DFT results

Q: What does GGA-PBEsol give for CaMgO₂ (calcium magnesium dioxide) (space group Pmmn) (under biaxial strain of +1.6% in the (001) plane)?
A: The frequency of the lowest Γ-point optical mode (negative values denote imaginary frequencies) is 39.68 1/cm, the relative permittivity εr (electronic contribution, averaged over directions) is 3.683 and the direction-averaged n(0) is 1.919.

Q: What does GGA-PBEsol give for Al₂Se₂Te (space group Immm)?
A: The frequency of the lowest Γ-point optical mode (negative values denote imaginary frequencies) is 13.60 1/cm.

Task: estimate the PET-OMAD-S+D3(BJ) (machine-learned potential) result for YLu₂F₃Br₆ (space group C2/m) (+1% uniaxial deformation along [001]).
Answer: frequency of the lowest Γ-point optical mode (negative values denote imaginary frequencies) 31.35 1/cm

Task: estimate the GGA-PBEsol result for Nb₆RhAu (space group Pm-3).
Answer: frequency of the lowest Γ-point optical mode (negative values denote imaginary frequencies) 84.11 1/cm, e-ph coupling constant 0.854 and electron mean free path λ (300 K) 1.746 nm